Relaxed structures from a DFT study of these cases:
- Ti on Ga's site with added H near the interface of amorphous Al2O3 on β-Ga2O3(-201)
- Ti on Ga's site near the interface of amorphous Al2O3 on β-Ga2O3(-201)

They can include metastable forms and reference structures, such as a clean host or a free molecule. Learned potentials proposed many of the starting structures, and made any amorphous part.

A periodic cell (Al48Ga59HO162Ti, charge +2), relaxed in r2SCAN:
271
Lattice="10.5862 0 0 0.3246 10.5813 0 0 0 25.3893" pbc="T T T"
Al 0.464 9.932 0.018
Ga 5.976 8.675 0.123
Ga 3.684 6.653 0.202
Ga 9.886 2.252 0.337
Ga 7.831 0.137 0.41
Ga 1.694 4.231 0.433
O 3.379 4.854 0.827
O 5.449 6.939 0.791
O 7.604 9.075 1.047
O 0.987 2.673 1.094
O 0.399 5.51 1.074
O 4.769 9.944 1.102
O 9.594 0.464 1.179
O 3.886 1.906 1.233
O 6.213 4.012 1.157
O 8.393 6.128 1.158
O 6.658 1.424 1.265
O 2.618 7.679 1.282
O 10.489 8.484 1.306
O 1.853 10.423 1.309
O 8.826 3.373 1.413
Ga 6.465 5.873 2.005
Ga 4.347 3.752 2.072
Ga 3.218 9.269 2.142
Ga 2.085 1.594 2.218
Ga 1.041 7.173 2.221
Ga 8.697 8.014 2.173
Ga 5.079 0.782 2.398
Ga 7.279 2.885 2.466
Ga 9.395 4.933 2.459
Ga 10.845 10.103 2.615
O 4.95 5.296 3.13
O 2.777 3.195 3.173
O 7.131 7.345 3.158
O 3.325 0.376 3.288
O 5.514 2.512 3.328
O 7.682 4.622 3.349
O 9.901 6.704 3.255
O 2.064 6.029 3.435
O 4.28 8.191 3.423
O 1.492 8.821 3.396
O 0.64 1.06 3.495
O 9.271 9.43 3.466
O 6.451 10.257 3.521
O 8.323 1.763 3.612
O 10.52 3.93 3.586
Ga 3.784 6.489 3.916
Ga 5.99 8.528 3.982
Ga 7.801 0.09 4.138
Ga 10.016 2.253 4.127
Ga 1.666 4.347 4.053
Ga 3.194 0.516 5.127
Ga 9.771 6.875 5.109
Ga 5.389 2.625 5.17
Ga 7.585 4.747 5.181
Ga 1.38 8.952 5.218
O 4.881 0.955 5.743
O 7.068 3.082 5.771
O 9.268 5.217 5.754
O 3.669 6.597 5.849
O 0.848 7.29 5.771
O 3.052 9.442 5.768
O 4.233 3.815 5.936
O 1.501 4.486 5.934
O 6.435 5.942 5.924
O 5.864 8.701 5.884
O 7.684 0.249 5.992
O 2.072 1.705 5.964
O 9.875 2.384 5.987
O 8.633 8.046 5.955
O 10.802 10.153 5.993
Ga 2.687 3.236 6.95
Ga 4.873 5.354 6.873
Ga 1.916 6.224 6.93
Ga 7.077 7.476 6.904
Ga 4.105 8.343 6.889
Ga 0.506 1.132 6.955
Ga 8.109 2.014 6.989
Ga 10.304 4.138 6.964
Ga 9.233 9.59 6.971
Ga 6.255 10.468 6.954
O 5.295 7.094 7.897
O 9.314 0.769 7.99
O 6.554 1.424 8.024
O 0.925 2.894 7.976
O 8.754 3.549 8.022
O 3.119 5.018 7.968
O 0.376 5.65 8.037
O 2.567 7.757 7.994
O 7.444 9.215 7.983
O 4.725 9.852 8.009
O 1.541 0.081 8.228
O 3.717 2.201 8.236
O 5.891 4.333 8.227
O 8.074 6.429 8.243
O 10.261 8.536 8.246
Ga 3.253 0.501 8.737
Ga 1.389 8.965 8.705
Ga 5.415 2.643 8.778
Ga 7.599 4.737 8.784
Ga 9.782 6.847 8.769
Ga 5.283 7.095 9.693
Ga 9.16 0.918 9.824
Ga 0.758 3.026 9.811
Ga 2.98 5.123 9.803
Ga 7.281 9.382 9.824
O 0.272 1.352 10.39
O 2.438 3.49 10.411
O 4.648 5.562 10.436
O 6.846 7.685 10.427
O 8.982 9.819 10.39
O 3.097 0.613 10.625
O 8.004 2.113 10.615
O 10.164 4.208 10.596
O 1.324 9.067 10.61
O 5.266 2.769 10.662
O 7.455 4.903 10.672
O 1.854 6.337 10.715
O 9.72 7.007 10.678
O 4.129 8.282 10.728
O 6.145 10.574 10.652
H 4.728 8.075 11.477
Ga 1.324 0.31 11.602
Ga 6.48 1.543 11.649
Ga 3.498 2.454 11.65
Ga 9.976 8.774 11.63
Ga 8.622 3.628 11.653
Ga 5.685 4.513 11.712
Ga 10.752 5.664 11.652
Ga 7.854 6.621 11.721
Ti 2.268 7.809 11.785
Ga 4.624 10.166 11.755
O 1.96 1.822 12.614
O 10.676 10.277 12.574
O 4.701 1.211 12.749
O 6.911 3.303 12.74
O 4.098 3.977 12.659
O 6.277 6.074 12.7
O 8.488 8.172 12.661
O 2.873 9.597 12.676
O 7.494 0.43 12.827
O 9.691 2.564 12.813
O 1.264 4.688 12.833
O 9.103 5.433 12.764
O 5.623 8.862 12.817
O 0.732 7.612 12.858
O 3.448 6.854 12.968
Ga 9.195 0.887 13.359
Ga 0.787 2.996 13.398
Ga 7.322 9.347 13.435
Ga 2.931 5.121 13.485
Ga 5.16 7.227 13.59
Al 2.779 9.76 14.476
Al 4.653 1.237 14.575
Al 6.877 3.406 14.558
Al 9.119 5.524 14.608
Al 0.562 7.668 14.724
O 4.447 10.162 14.923
O 6.287 1.782 14.988
O 1.276 0.293 15.116
O 8.543 3.899 15.051
O 10.761 5.985 15.105
O 9.065 0.987 15.181
O 0.723 2.957 15.217
O 5.657 4.567 15.216
O 2.174 8.265 15.206
O 2.866 5.077 15.276
O 7.981 6.7 15.309
O 7.228 9.498 15.261
O 3.503 2.344 15.361
O 5.298 7.376 15.39
O 9.958 8.782 15.422
Al 1.827 1.745 16.024
Al 6.433 6.086 15.986
Al 7.283 0.716 16.138
Al 4.054 3.919 16.127
Al 9.622 2.772 16.222
Al 5.546 9.085 16.212
Al 10.468 10.387 16.204
Al 1.343 5.168 16.473
Al 8.436 8.317 16.465
O 5.613 0.176 17.041
O 7.952 2.305 17.027
Al 2.334 8.344 17.048
O 0.091 1.414 17.116
O 10.465 4.197 17.192
O 8.695 10.229 17.243
O 1.459 6.81 17.323
O 3.944 9.094 17.276
O 2.646 4.2 17.438
O 6.941 5.247 17.425
O 6.735 8.1 17.357
O 1.026 9.514 17.447
O 2.585 1.072 17.551
O 5.087 3.523 17.666
O 9.292 7.193 17.708
Al 4.076 0.186 17.939
Al 6.972 3.405 18.113
Al 1.054 0.475 18.308
Al 8.226 5.927 18.401
Al 3.809 4.12 18.741
Al 0.305 7.405 18.707
Al 7.788 0.519 18.862
Al 10.219 4.086 18.933
O 8.468 4.231 19.003
Al 6.621 8.256 19.145
O 6.626 1.9 19.161
O 10.693 5.737 19.558
O 2.111 7.913 19.57
O 4.37 0.448 19.677
O 4.174 5.568 19.66
O 7.484 6.795 19.74
O 4.918 8.339 19.718
O 7.545 9.617 19.725
O 0.482 2.849 19.843
O 9.162 0.678 19.887
O 10.301 8.578 19.924
O 1.178 0.165 19.964
O 3.49 2.931 20.001
Al 3.602 7.178 20.125
Al 5.219 2.064 20.288
Al 1.946 3.054 20.826
Al 1.235 9.099 20.849
Al 4.414 9.713 20.805
Al 10.537 1.262 20.92
Al 9.063 9.587 20.889
O 5.819 3.717 20.957
Al 5.03 5.295 21.341
Al 0.327 5.808 21.313
Al 7.987 6.483 21.418
O 1.664 4.645 21.667
O 9.245 5.227 21.843
O 4.083 6.854 21.806
O 2.913 9.407 21.763
O 8.652 8.021 21.934
O 10.604 10.226 21.926
O 5.407 1.47 21.978
O 1.573 1.809 21.958
O 0.921 7.317 21.985
O 6.404 6.231 22.086
O 5.543 9.311 22.093
O 9.502 2.2 22.236
O 8.148 10.543 22.316
Al 6.165 0.061 22.751
Al 5.614 3.131 22.762
O 4.291 4.396 22.759
Al 5.483 7.634 22.833
Al 8.898 3.723 22.899
Al 9.26 0.64 23.219
Al 2.652 4.747 23.168
O 7.199 3.699 23.488
Al 3.106 9.398 23.557
Al 1.743 1.707 23.681
Al 0.986 7.362 23.723
Al 8.629 8.279 23.684
O 6.92 7.953 23.998
O 3.061 0.518 24.099
O 2.067 3.394 24.152
O 2.193 6.119 24.214
O 9.875 7.03 24.234
O 4.268 8.145 24.194
O 1.528 8.942 24.26
O 0.24 1.019 24.361
O 5.276 2.415 24.408
O 9.762 4.13 24.414
O 9.411 9.72 24.407
O 6.209 10.492 24.508
O 8.263 1.666 24.676
Al 4.494 0.969 25.135
Al 6.827 2.877 25.137
Al 9.588 5.649 25.289

A periodic cell (Al48Ga59HO162Ti), relaxed in r2SCAN:
271
Lattice="10.5862 0 0 0.3246 10.5813 0 0 0 25.3893" pbc="T T T"
Al 0.461 9.93 0.022
Ga 5.971 8.677 0.12
Ga 3.682 6.652 0.209
Ga 9.88 2.248 0.337
Ga 7.828 0.141 0.408
Ga 1.692 4.229 0.442
O 3.382 4.851 0.805
O 5.45 6.937 0.771
O 7.607 9.072 1.024
O 0.984 2.664 1.075
O 6.208 4.014 1.146
O 0.401 5.51 1.056
O 8.389 6.127 1.143
O 4.766 9.95 1.085
O 9.589 0.467 1.168
O 6.655 1.431 1.246
O 3.884 1.907 1.224
O 2.609 7.691 1.263
O 10.489 8.491 1.292
O 1.848 10.428 1.298
O 8.808 3.381 1.385
Ga 6.461 5.876 2.005
Ga 4.345 3.755 2.071
Ga 3.213 9.273 2.149
Ga 2.08 1.596 2.22
Ga 1.04 7.183 2.225
Ga 8.693 8.019 2.174
Ga 5.072 0.786 2.405
Ga 7.274 2.89 2.469
Ga 9.384 4.94 2.46
Ga 10.842 10.111 2.618
O 2.766 3.206 3.145
O 4.944 5.302 3.111
O 7.125 7.352 3.14
O 9.896 6.711 3.238
O 3.32 0.38 3.28
O 5.511 2.515 3.319
O 7.673 4.628 3.342
O 2.07 6.029 3.408
O 4.288 8.189 3.398
O 1.492 8.829 3.386
O 9.263 9.441 3.446
O 0.633 1.071 3.48
O 6.458 10.252 3.497
O 8.327 1.762 3.593
O 10.521 3.924 3.555
Ga 3.786 6.492 3.928
Ga 5.99 8.528 3.998
Ga 7.796 0.095 4.149
Ga 10.013 2.26 4.143
Ga 1.662 4.354 4.053
Ga 3.194 0.525 5.134
Ga 9.752 6.886 5.107
Ga 5.388 2.635 5.175
Ga 7.575 4.761 5.189
Ga 1.375 8.964 5.222
O 4.89 0.954 5.722
O 9.272 5.215 5.731
O 0.843 7.291 5.732
O 3.057 9.442 5.745
O 7.07 3.089 5.767
O 3.666 6.609 5.842
O 2.06 1.716 5.948
O 4.234 3.83 5.924
O 1.494 4.49 5.921
O 6.423 5.955 5.932
O 8.611 8.062 5.934
O 5.861 8.709 5.887
O 7.685 0.264 5.992
O 9.87 2.395 5.993
O 10.794 10.169 5.98
Ga 2.686 3.239 6.942
Ga 4.866 5.371 6.896
Ga 1.903 6.239 6.912
Ga 7.069 7.486 6.93
Ga 4.098 8.352 6.898
Ga 0.504 1.141 6.972
Ga 8.11 2.027 7.008
Ga 10.294 4.148 6.981
Ga 9.23 9.592 6.972
Ga 6.254 10.481 6.97
O 3.122 5.02 7.939
O 5.28 7.113 7.935
O 9.32 0.777 8.001
O 6.551 1.445 8.019
O 0.922 2.904 7.987
O 8.734 3.572 8.025
O 0.38 5.657 8.026
O 2.538 7.772 7.965
O 7.459 9.229 7.983
O 4.722 9.865 8.003
O 1.544 0.085 8.222
O 3.721 2.2 8.221
O 8.081 6.432 8.229
O 10.256 8.527 8.225
O 5.843 4.377 8.295
Ga 1.373 8.977 8.722
Ga 3.25 0.506 8.762
Ga 5.409 2.653 8.79
Ga 7.575 4.762 8.804
Ga 9.784 6.843 8.792
Ga 2.852 5.145 9.743
Ga 5.182 7.381 9.739
Ga 9.19 0.92 9.847
Ga 0.772 3.046 9.838
Ga 7.349 9.381 9.838
O 0.293 1.373 10.423
O 2.478 3.483 10.411
O 6.849 7.701 10.43
O 9.027 9.825 10.431
O 3.118 0.647 10.64
O 10.215 4.25 10.645
O 4.546 5.718 10.561
O 3.989 8.453 10.648
O 1.234 9.122 10.607
O 6.176 10.572 10.625
O 8.039 2.115 10.652
O 5.308 2.795 10.679
O 7.454 4.886 10.697
O 1.807 6.35 10.676
O 9.666 7 10.677
H 4.178 6.104 11.405
Ga 1.342 0.326 11.639
Ga 6.495 1.505 11.648
Ti 2.403 7.916 11.648
Ga 3.534 2.423 11.655
Ga 8.688 3.644 11.664
Ga 0.223 5.765 11.716
Ga 7.882 6.635 11.706
Ga 10.044 8.757 11.673
Ga 4.641 10.024 11.666
Ga 5.793 4.438 11.786
O 10.709 10.288 12.641
O 4.735 1.178 12.728
O 1.995 1.835 12.657
O 4.146 3.965 12.671
O 6.316 6.058 12.708
O 8.511 8.171 12.684
O 2.873 9.646 12.701
O 6.967 3.274 12.793
O 9.118 5.422 12.791
O 0.676 7.551 12.817
O 7.521 0.446 12.859
O 9.721 2.584 12.858
O 1.302 4.697 12.867
O 3.535 6.774 12.853
O 5.669 8.914 12.853
Ga 9.22 0.903 13.368
Ga 0.822 3.015 13.413
Ga 7.36 9.357 13.436
Ga 2.97 5.115 13.498
Ga 5.195 7.273 13.511
Al 4.665 1.225 14.533
Al 2.784 9.765 14.468
Al 6.904 3.378 14.592
Al 9.136 5.508 14.615
Al 0.555 7.658 14.63
O 6.29 1.762 15.024
O 4.447 10.168 14.958
O 8.559 3.888 15.101
O 0.188 5.984 15.128
O 1.286 0.277 15.162
O 9.082 0.994 15.204
O 0.749 2.954 15.245
O 5.675 4.54 15.233
O 2.172 8.246 15.164
O 2.897 5.082 15.295
O 8.003 6.688 15.328
O 5.316 7.375 15.343
O 7.255 9.494 15.275
O 3.525 2.33 15.364
O 9.98 8.769 15.417
Al 1.855 1.742 16.033
Al 6.435 6.084 15.963
Al 7.301 0.682 16.137
Al 4.072 3.905 16.124
Al 9.641 2.75 16.236
Al 5.558 9.068 16.188
Al 10.493 10.372 16.193
Al 8.456 8.302 16.447
Al 1.35 5.159 16.464
Al 2.339 8.319 16.985
O 5.642 0.133 17.08
O 0.105 1.395 17.141
O 7.965 2.274 17.068
O 10.471 4.19 17.206
O 8.718 10.209 17.25
O 1.498 6.789 17.346
O 6.741 8.073 17.348
O 3.945 9.06 17.268
O 2.643 4.167 17.438
O 6.935 5.245 17.42
O 1.041 9.476 17.454
O 2.604 1.05 17.56
O 5.092 3.515 17.681
O 9.308 7.191 17.712
Al 4.088 0.15 17.933
Al 6.975 3.402 18.117
Al 1.074 0.441 18.301
Al 8.221 5.935 18.385
Al 3.803 4.109 18.739
Al 0.327 7.415 18.703
Al 7.79 0.528 18.839
Al 10.217 4.096 18.939
O 8.465 4.244 19.008
Al 6.622 8.261 19.127
O 6.624 1.903 19.176
O 10.702 5.742 19.564
O 2.1 7.902 19.614
O 4.365 0.441 19.676
O 4.168 5.56 19.66
O 7.482 6.8 19.732
O 4.917 8.336 19.711
O 7.543 9.623 19.714
O 9.152 0.681 19.888
O 0.472 2.861 19.86
O 10.298 8.581 19.924
O 1.173 0.163 19.965
O 3.484 2.93 20.009
Al 3.603 7.173 20.119
Al 5.211 2.06 20.286
Al 1.939 3.059 20.833
Al 4.411 9.707 20.802
Al 10.532 1.264 20.912
Al 1.229 9.095 20.859
Al 9.057 9.596 20.877
O 5.814 3.716 20.96
Al 5.029 5.294 21.34
Al 0.327 5.816 21.314
Al 7.987 6.489 21.407
O 1.664 4.652 21.673
O 9.242 5.232 21.836
O 4.088 6.856 21.799
O 2.914 9.415 21.769
O 8.646 8.027 21.93
O 10.601 10.23 21.922
O 5.397 1.469 21.976
O 1.572 1.811 21.961
O 0.908 7.324 21.995
O 6.405 6.231 22.079
O 5.551 9.308 22.079
O 9.498 2.202 22.228
O 8.145 10.551 22.306
Al 6.164 0.062 22.744
Al 5.61 3.129 22.764
O 4.29 4.399 22.76
Al 5.483 7.637 22.829
Al 8.893 3.725 22.893
Al 9.257 0.642 23.217
Al 2.651 4.75 23.175
O 7.196 3.698 23.484
Al 3.103 9.403 23.561
Al 1.741 1.709 23.685
Al 0.981 7.365 23.732
Al 8.627 8.278 23.683
O 6.918 7.953 23.99
O 3.06 0.523 24.096
O 2.065 3.396 24.15
O 2.195 6.128 24.204
O 9.869 7.029 24.231
O 4.269 8.154 24.181
O 1.524 8.948 24.254
O 0.237 1.018 24.352
O 5.277 2.412 24.403
O 9.762 4.135 24.395
O 9.411 9.719 24.395
O 6.207 10.491 24.495
O 8.262 1.661 24.66
Al 4.496 0.964 25.14
Al 6.827 2.874 25.145
Al 9.585 5.643 25.286

A periodic cell (Al48Ga59HO162Ti, charge -1, net moment 1 μB), relaxed in r2SCAN:
271
Lattice="10.5862 0 0 0.3246 10.5813 0 0 0 25.3893" pbc="T T T"
Al 0.462 9.928 0.023
Ga 5.97 8.678 0.119
Ga 3.684 6.648 0.213
Ga 9.879 2.245 0.338
Ga 7.827 0.142 0.408
Ga 1.694 4.224 0.448
O 3.387 4.846 0.793
O 5.453 6.935 0.76
O 0.405 5.509 1.046
O 7.611 9.069 1.011
O 0.985 2.656 1.065
O 6.207 4.014 1.139
O 8.39 6.125 1.134
O 4.767 9.952 1.075
O 9.589 0.466 1.161
O 6.656 1.434 1.235
O 3.885 1.905 1.219
O 2.607 7.694 1.252
O 10.491 8.493 1.282
O 1.848 10.427 1.29
O 8.801 3.382 1.369
Ga 6.461 5.876 2.003
Ga 4.347 3.755 2.07
Ga 2.08 1.595 2.22
Ga 1.041 7.185 2.226
Ga 8.693 8.02 2.172
Ga 3.212 9.271 2.15
Ga 5.069 0.787 2.409
Ga 7.274 2.891 2.471
Ga 9.381 4.942 2.46
Ga 10.842 10.112 2.618
O 2.763 3.209 3.131
O 4.943 5.303 3.101
O 7.124 7.353 3.129
O 9.897 6.713 3.229
O 3.318 0.378 3.275
O 5.51 2.516 3.314
O 7.671 4.629 3.337
O 2.075 6.027 3.397
O 4.29 8.185 3.387
O 1.494 8.829 3.38
O 9.261 9.442 3.436
O 0.631 1.073 3.472
O 10.524 3.92 3.542
O 6.461 10.248 3.485
O 8.331 1.76 3.582
Ga 3.788 6.49 3.935
Ga 5.99 8.526 4.002
Ga 10.014 2.26 4.149
Ga 1.662 4.355 4.055
Ga 7.796 0.095 4.153
Ga 3.19 0.528 5.135
Ga 9.748 6.889 5.106
Ga 5.384 2.64 5.177
Ga 7.57 4.765 5.19
Ga 1.371 8.967 5.222
O 4.892 0.955 5.712
O 9.271 5.213 5.72
O 0.843 7.29 5.722
O 3.057 9.441 5.735
O 7.07 3.089 5.759
O 3.664 6.61 5.843
O 2.054 1.721 5.942
O 4.228 3.837 5.922
O 1.491 4.492 5.921
O 6.416 5.96 5.929
O 8.605 8.067 5.927
O 5.858 8.711 5.886
O 7.682 0.268 5.993
O 9.866 2.397 5.995
O 10.787 10.176 5.971
Ga 2.681 3.243 6.945
Ga 4.861 5.376 6.902
Ga 1.897 6.243 6.914
Ga 7.066 7.49 6.932
Ga 4.094 8.357 6.901
Ga 0.502 1.141 6.975
Ga 8.106 2.03 7.013
Ga 10.289 4.15 6.984
Ga 9.23 9.594 6.975
Ga 6.251 10.486 6.973
O 3.115 5.025 7.947
O 5.277 7.118 7.94
O 9.318 0.779 8.005
O 6.546 1.451 8.018
O 0.919 2.905 7.99
O 8.727 3.576 8.024
O 0.371 5.66 8.018
O 2.537 7.773 7.96
O 7.458 9.232 7.986
O 4.718 9.874 7.995
O 1.541 0.083 8.22
O 3.718 2.202 8.214
O 8.078 6.434 8.224
O 10.257 8.529 8.224
O 5.838 4.381 8.293
Ga 1.376 8.973 8.737
Ga 3.246 0.509 8.766
Ga 5.403 2.658 8.792
Ga 7.57 4.767 8.807
Ga 9.781 6.846 8.797
Ga 2.832 5.154 9.749
Ga 5.175 7.398 9.742
Ga 0.769 3.042 9.843
Ga 7.354 9.383 9.842
Ga 9.191 0.918 9.853
O 0.293 1.37 10.44
O 2.475 3.485 10.413
O 6.846 7.703 10.433
O 9.029 9.825 10.447
O 5.866 0.002 10.63
O 3.119 0.673 10.64
O 4.53 5.733 10.557
O 4.024 8.498 10.625
O 1.223 9.133 10.618
O 8.04 2.114 10.664
O 5.306 2.803 10.681
O 10.204 4.237 10.652
O 7.444 4.887 10.7
O 1.761 6.317 10.659
O 9.639 6.998 10.68
H 4.157 6.126 11.396
Ga 1.351 0.318 11.643
Ga 6.495 1.51 11.654
Ga 3.531 2.424 11.653
Ga 8.684 3.644 11.672
Ga 0.222 5.759 11.712
Ga 7.88 6.636 11.704
Ti 2.399 7.922 11.663
Ga 10.051 8.745 11.679
Ga 4.648 10.024 11.654
Ga 5.785 4.444 11.782
O 4.746 1.19 12.734
O 1.998 1.831 12.67
O 4.144 3.968 12.675
O 6.314 6.058 12.713
O 8.511 8.167 12.695
O 2.909 9.675 12.7
O 10.72 10.274 12.665
O 6.961 3.276 12.799
O 9.104 5.407 12.799
O 0.641 7.511 12.817
O 7.52 0.451 12.877
O 9.715 2.583 12.876
O 1.296 4.691 12.887
O 3.535 6.774 12.87
O 5.672 8.918 12.871
Ga 9.226 0.896 13.368
Ga 0.822 3.008 13.417
Ga 7.363 9.356 13.435
Ga 2.966 5.116 13.499
Ga 5.195 7.275 13.512
Al 4.669 1.225 14.53
Al 2.792 9.765 14.458
Al 6.902 3.375 14.59
Al 9.135 5.498 14.615
Al 0.549 7.647 14.617
O 6.292 1.762 15.041
O 4.451 10.172 14.976
O 8.553 3.881 15.12
O 0.184 5.977 15.143
O 1.293 0.267 15.172
O 9.085 0.99 15.211
O 5.674 4.535 15.24
O 2.169 8.245 15.153
O 0.75 2.945 15.255
O 2.897 5.079 15.302
O 8.007 6.68 15.338
O 7.26 9.491 15.282
O 3.529 2.326 15.372
O 5.318 7.371 15.351
O 9.985 8.761 15.42
Al 1.861 1.736 16.034
Al 6.435 6.079 15.963
Al 7.31 0.671 16.134
Al 4.072 3.904 16.125
Al 9.645 2.738 16.24
Al 5.563 9.063 16.187
Al 10.499 10.364 16.191
Al 8.46 8.297 16.445
Al 1.35 5.153 16.462
Al 2.342 8.313 16.968
O 5.651 0.123 17.095
O 0.107 1.384 17.148
O 7.974 2.255 17.093
O 10.473 4.183 17.212
O 1.508 6.785 17.349
O 3.946 9.052 17.27
O 8.726 10.198 17.251
O 2.642 4.162 17.445
O 6.934 5.242 17.425
O 6.747 8.069 17.352
O 1.044 9.463 17.458
O 2.608 1.043 17.563
O 5.093 3.511 17.686
O 9.313 7.188 17.715
Al 4.091 0.142 17.932
Al 6.976 3.4 18.122
Al 1.079 0.43 18.301
Al 8.221 5.937 18.385
Al 3.804 4.108 18.74
Al 0.334 7.419 18.7
Al 7.795 0.537 18.828
Al 10.219 4.099 18.942
O 8.466 4.247 19.013
Al 6.627 8.267 19.125
O 6.624 1.906 19.185
O 10.708 5.743 19.564
O 2.101 7.899 19.623
O 4.363 0.441 19.676
O 4.17 5.56 19.659
O 7.484 6.805 19.733
O 4.92 8.338 19.708
O 7.547 9.63 19.71
O 9.156 0.685 19.883
O 0.473 2.864 19.864
O 10.299 8.582 19.923
O 1.176 0.162 19.965
O 3.484 2.931 20.014
Al 3.606 7.173 20.116
Al 5.21 2.061 20.286
Al 1.939 3.062 20.837
Al 4.412 9.707 20.802
Al 10.533 1.265 20.91
Al 1.229 9.093 20.862
Al 9.058 9.602 20.873
O 5.814 3.718 20.961
Al 5.031 5.295 21.341
Al 0.329 5.819 21.314
Al 7.989 6.494 21.407
O 1.666 4.655 21.673
O 9.242 5.234 21.831
O 4.093 6.858 21.795
O 2.918 9.416 21.769
O 8.646 8.031 21.929
O 10.601 10.232 21.918
O 5.395 1.47 21.975
O 1.574 1.811 21.961
O 0.906 7.329 21.995
O 6.408 6.232 22.077
O 5.56 9.309 22.07
O 9.499 2.204 22.222
O 8.147 10.559 22.297
Al 6.167 0.065 22.739
Al 5.612 3.13 22.765
O 4.29 4.4 22.759
Al 5.486 7.641 22.828
Al 8.894 3.726 22.89
Al 9.258 0.644 23.216
Al 2.652 4.75 23.179
O 7.197 3.698 23.479
Al 3.105 9.406 23.562
Al 1.742 1.71 23.687
Al 0.983 7.366 23.733
Al 8.629 8.276 23.685
O 6.919 7.954 23.984
O 3.064 0.526 24.093
O 2.067 3.396 24.148
O 2.199 6.134 24.195
O 9.87 7.027 24.226
O 4.273 8.161 24.172
O 1.524 8.951 24.248
O 0.237 1.016 24.346
O 5.281 2.411 24.4
O 9.766 4.138 24.383
O 9.414 9.719 24.387
O 6.209 10.492 24.487
O 8.265 1.658 24.649
Al 4.501 0.961 25.142
Al 6.83 2.873 25.148
Al 9.588 5.64 25.283
